First-principles data

gaseous SiS⁻, doublet, anion of: silicon monosulfide by ωB97X-D3(BJ) → Si-S distance 2.013 Å